Computed values

KPtO3 [Pn-3, #201] by r2SCAN meta-GGA => net magnetic moment μ 0.20 μ_B/atom